Q: What does transition-state theory on HSE06-D3(BJ)//r2SCAN+rVV10 give for dicarbonyl(methylcyclopentadienyl)(nitrosyl)molybdenum adsorbed on a full inhibitor layer of acetylacetone (enol) (bound by Hacac + NH2* → C5H7O2* + NH3; 3.4 per nm²), less one molecule per cell, on NH2/NH-terminated amorphous Si3N4 (4.3 NH2/nm², 4.3 NH/nm²) (1.16 nm² cell) (remark: not checked against measurements; one patch of a glass that a learned potential made; the slab has a lower form; with estimated vibrations)?
A: The Arrhenius Ea for molecular desorption at 250 °C is 0.73 eV, the base-10 logarithm of the rate constant for desorption of the intact molecule in s⁻¹ at 150 °C is 9.2, the base-10 logarithm of the rate constant for desorption of the intact molecule in s⁻¹ at 250 °C is 10.9 and the base-10 logarithm of the rate constant for desorption of the intact molecule in s⁻¹ at 350 °C is 12.0.

Task: estimate the transition-state theory on rev-vdW-DF2//r2SCAN+rVV10 result for (2,4-dimethylpentadienyl)(ethylcyclopentadienyl)ruthenium adsorbed on a full inhibitor layer of butylphosphonic acid (bound by BuPO3H2 + OH* → PC4H10O3* + H2O; 0.7 per nm²) on methylated amorphous SiO2 with 2.8 × 10¹⁴ Si-CH3/cm² and 1.4 × 10¹⁴ OH/cm² (SiOCH model) (1.45 nm² cell) (remark: not checked against measurements; one patch of a glass that a learned potential made; the slab may have a lower form; with estimated vibrations).
Answer: Arrhenius Ea for molecular desorption at 250 °C 0.66 eV, base-10 logarithm of the rate constant for desorption of the intact molecule in s⁻¹ at 150 °C 11.0 and base-10 logarithm of the rate constant for desorption of the intact molecule in s⁻¹ at 250 °C 12.5

Task: estimate the transition-state theory on HSE06-D3(BJ)//r2SCAN+rVV10 result for dichlorobis(cyclopentadienyl)hafnium adsorbed on a full inhibitor layer of aniline (bound by aniline + OH* → C6H6N* + H2O; 4.2 per nm²) on non-crystalline HfO2 with 6.7 surface OH groups per square nanometer (1.19 nm² cell) (remark: not checked against measurements; one patch of a glass that a learned potential made; with estimated vibrations).
Answer: Arrhenius Ea for molecular desorption at 250 °C 0.67 eV, base-10 logarithm of the rate constant for desorption of the intact molecule in s⁻¹ at 150 °C 9.6, base-10 logarithm of the rate constant for desorption of the intact molecule in s⁻¹ at 250 °C 11.2 and base-10 logarithm of the rate constant for desorption of the intact molecule in s⁻¹ at 350 °C 12.2

Q: What does transition-state theory on rev-vdW-DF2//r2SCAN+rVV10 give for bis(cyclopentadienyl)ruthenium adsorbed on H/Si(100)-(2×1) at one H per dimer atom (1.18 nm² cell) (remark: not checked against measurements)?
A: The Arrhenius Ea for molecular desorption at 250 °C is 0.42 eV, the base-10 logarithm of the rate constant for desorption of the intact molecule in s⁻¹ at 150 °C is 11.2, the base-10 logarithm of the rate constant for desorption of the intact molecule in s⁻¹ at 250 °C is 12.2 and the base-10 logarithm of the rate constant for desorption of the intact molecule in s⁻¹ at 350 °C is 12.8.

Task: estimate the transition-state theory on rev-vdW-DF2//r2SCAN+rVV10 result for MoCl5 adsorbed on a full inhibitor layer of acetylacetone (enol) (bound by Hacac + OH* → C5H7O2* + H2O; 2.0 per nm²) on non-crystalline TiO2 with 4.1 surface OH groups per square nanometer (1.46 nm² cell) (remark: not checked against measurements; one patch of a glass that a learned potential made; with estimated vibrations).
Answer: Arrhenius Ea for molecular desorption at 400 °C 0.60 eV, base-10 logarithm of the rate constant for desorption of the intact molecule in s⁻¹ at 250 °C 10.7, base-10 logarithm of the rate constant for desorption of the intact molecule in s⁻¹ at 400 °C 12.1 and base-10 logarithm of the rate constant for desorption of the intact molecule in s⁻¹ at 550 °C 12.9

Task: estimate the transition-state theory on r2SCAN+rVV10 result for bis(cyclopentadienyl)dihydridomolybdenum adsorbed on a full inhibitor layer of (dimethylamino)trimethylsilane (bound by SiMe3(NMe2) → SiC5H14N* + ½ H2; 2.0 per nm²) on clean tungsten (110) surface (1.48 nm² cell) (remark: not checked against measurements; with estimated vibrations).
Answer: Arrhenius Ea for molecular desorption at 250 °C 0.50 eV, log10 of the prefactor of molecular desorption in s⁻¹ at 250 °C 17.0, base-10 logarithm of the rate constant for desorption of the intact molecule in s⁻¹ at 150 °C 11.0, base-10 logarithm of the rate constant for desorption of the intact molecule in s⁻¹ at 250 °C 12.2 and base-10 logarithm of the rate constant for desorption of the intact molecule in s⁻¹ at 350 °C 12.9

Task: estimate the transition-state theory on optB88-vdW//r2SCAN+rVV10 result for bis(ethylcyclopentadienyl)ruthenium adsorbed on a full inhibitor layer of methanesulfonic acid (bound by MeSO3H → CH3SO3* + ½ H2; 5.4 per nm²), less one molecule per cell, on clean copper (111) surface (1.48 nm² cell) (remark: not checked against measurements; the reference layer relaxed to a lower form; with estimated vibrations).
Answer: Arrhenius Ea for molecular desorption at 250 °C 0.90 eV, base-10 logarithm of the rate constant for desorption of the intact molecule in s⁻¹ at 150 °C 7.5, base-10 logarithm of the rate constant for desorption of the intact molecule in s⁻¹ at 250 °C 9.6 and base-10 logarithm of the rate constant for desorption of the intact molecule in s⁻¹ at 350 °C 11.0

Task: estimate the transition-state theory on optB88-vdW//r2SCAN+rVV10 result for imidazole adsorbed on clean molybdenum (110) surface (1.12 nm² cell) (remark: not checked against measurements).
Answer: Arrhenius Ea for molecular desorption at 250 °C 2.15 eV, base-10 logarithm of the rate constant for desorption of the intact molecule in s⁻¹ at 150 °C -7.1, base-10 logarithm of the rate constant for desorption of the intact molecule in s⁻¹ at 250 °C -2.1, base-10 logarithm of the rate constant for desorption of the intact molecule in s⁻¹ at 350 °C 1.2 and base-10 logarithm of the rate constant for desorption of the intact molecule in s⁻¹ at 450 °C 3.5

Q: What does transition-state theory on r2SCAN+rVV10 give for MoO2Cl2 adsorbed on clean ruthenium (0001) surface (1.01 nm² cell) (remark: the adsorbed molecule has a nearly broken bond)?
A: The Arrhenius Ea for molecular desorption at 250 °C is 3.57 eV, the log10 of the prefactor of molecular desorption in s⁻¹ at 250 °C is 17.8, the base-10 logarithm of the rate constant for desorption of the intact molecule in s⁻¹ at 150 °C is -24.7, the base-10 logarithm of the rate constant for desorption of the intact molecule in s⁻¹ at 250 °C is -16.5, the base-10 logarithm of the rate constant for desorption of the intact molecule in s⁻¹ at 350 °C is -11.0 and the base-10 logarithm of the rate constant for desorption of the intact molecule in s⁻¹ at 450 °C is -7.1.

Task: estimate the transition-state theory on optB88-vdW//r2SCAN+rVV10 result for bis(tert-butylimido)bis(dimethylamido)molybdenum adsorbed on clean platinum (111) surface (1.07 nm² cell) (remark: not checked against measurements; its electronic state is in doubt).
Answer: Arrhenius Ea for molecular desorption at 250 °C 3.04 eV, base-10 logarithm of the rate constant for desorption of the intact molecule in s⁻¹ at 150 °C -11.9, base-10 logarithm of the rate constant for desorption of the intact molecule in s⁻¹ at 250 °C -5.0, base-10 logarithm of the rate constant for desorption of the intact molecule in s⁻¹ at 350 °C -0.3 and base-10 logarithm of the rate constant for desorption of the intact molecule in s⁻¹ at 450 °C 3.1

Q: What does transition-state theory on r2SCAN+rVV10 give for aniline adsorbed on amorphous MoO3 with 4.1 OH/nm² (model of the native oxide on Mo) (1.46 nm² cell) (remark: not checked against measurements; an electron probably moves on adsorption; one patch of a glass that a learned potential made; the adsorbed molecule is an ion)?
A: The Arrhenius Ea for molecular desorption at 250 °C is 1.02 eV, the log10 of the prefactor of molecular desorption in s⁻¹ at 250 °C is 16.6, the base-10 logarithm of the rate constant for desorption of the intact molecule in s⁻¹ at 150 °C is 4.3, the base-10 logarithm of the rate constant for desorption of the intact molecule in s⁻¹ at 250 °C is 6.7, the base-10 logarithm of the rate constant for desorption of the intact molecule in s⁻¹ at 350 °C is 8.3 and the base-10 logarithm of the rate constant for desorption of the intact molecule in s⁻¹ at 450 °C is 9.4.

Q: What does transition-state theory on rev-vdW-DF2//r2SCAN+rVV10 give for dimethylbis(methylcyclopentadienyl)hafnium adsorbed on hydroxylated monoclinic ZrO2(-111) with 4.5 bridging OH nm⁻² (1.33 nm² cell) (remark: not checked against measurements)?
A: The Arrhenius Ea for molecular desorption at 250 °C is 0.81 eV, the base-10 logarithm of the rate constant for desorption of the intact molecule in s⁻¹ at 150 °C is 8.2, the base-10 logarithm of the rate constant for desorption of the intact molecule in s⁻¹ at 250 °C is 10.1, the base-10 logarithm of the rate constant for desorption of the intact molecule in s⁻¹ at 350 °C is 11.3 and the base-10 logarithm of the rate constant for desorption of the intact molecule in s⁻¹ at 450 °C is 12.2.

Q: What does transition-state theory on HSE06-D3(BJ)//r2SCAN+rVV10 give for tricarbonyl(2,3-dimethylbutadiene)ruthenium adsorbed on non-crystalline Al2O3 with 7.2 surface OH groups per square nanometer (1.11 nm² cell) (remark: not checked against measurements; one patch of a glass that a learned potential made; the slab has a lower form)?
A: The Arrhenius Ea for molecular desorption at 250 °C is 0.93 eV, the base-10 logarithm of the rate constant for desorption of the intact molecule in s⁻¹ at 150 °C is 7.1, the base-10 logarithm of the rate constant for desorption of the intact molecule in s⁻¹ at 250 °C is 9.2, the base-10 logarithm of the rate constant for desorption of the intact molecule in s⁻¹ at 350 °C is 10.6 and the base-10 logarithm of the rate constant for desorption of the intact molecule in s⁻¹ at 450 °C is 11.6.

Task: estimate the transition-state theory on optB88-vdW//r2SCAN+rVV10 result for (2,4-dimethylpentadienyl)(ethylcyclopentadienyl)ruthenium adsorbed on bare TiN(100) slab (1.16 nm² cell) (remark: not checked against measurements).
Answer: Arrhenius Ea for molecular desorption at 250 °C 1.10 eV, base-10 logarithm of the rate constant for desorption of the intact molecule in s⁻¹ at 150 °C 4.7, base-10 logarithm of the rate constant for desorption of the intact molecule in s⁻¹ at 250 °C 7.3, base-10 logarithm of the rate constant for desorption of the intact molecule in s⁻¹ at 350 °C 8.9 and base-10 logarithm of the rate constant for desorption of the intact molecule in s⁻¹ at 450 °C 10.1

Task: estimate the transition-state theory on r2SCAN+rVV10 result for 3-hexyne adsorbed on OH-covered Cu2O(100) (5.6 bridging OH per nm²), a model for native Cu oxide (1.43 nm² cell) (remark: not checked against measurements).
Answer: Arrhenius Ea for molecular desorption at 250 °C 0.70 eV, log10 of the prefactor of molecular desorption in s⁻¹ at 250 °C 16.8, base-10 logarithm of the rate constant for desorption of the intact molecule in s⁻¹ at 150 °C 8.4, base-10 logarithm of the rate constant for desorption of the intact molecule in s⁻¹ at 250 °C 10.1, base-10 logarithm of the rate constant for desorption of the intact molecule in s⁻¹ at 350 °C 11.1 and base-10 logarithm of the rate constant for desorption of the intact molecule in s⁻¹ at 450 °C 11.9